crystal	space group	theory	bulk modulus B$_0$ [GPa]
V4CN3	Pmm2	DFT (PBEsol)	346
RhCo$_5$	#123	SevenNet-l3i5 (machine-learned potential)	226
IrIn$_6$	#123	PET-OMAD-S (machine-learned potential)	62
CoPtBr$_6$	#148	PET-OMat-S (machine-learned potential)	28
Ta3W2Co	P4/mmm	HSE06 hybrid DFT	250
Ca$_2$Ag$_5$AuGa$_4$	#71	PET-MAD-S 1.6 (machine-learned potential)	76
ordered Cd$_{0.5}$Zn$_{0.5}$In$_2$O$_4$	#160	PET-MAD-S 1.6 (machine-learned potential)	149
Zr$_4$GaSi	#97	DFT (PBEsol)	124